According to r²SCAN+D3(BJ), a 2D slab of In₅GaSe₃S₃ (Cm) (2-layer slab) has an electron band mass of 0.21 mₑ. According to PET-OMAD-S (machine-learned potential), v_Ti[0] in TiV₂Ru (F4̄3m) (32-atom supercell, referenced to the pure elements) has an E_f of 3.18 eV.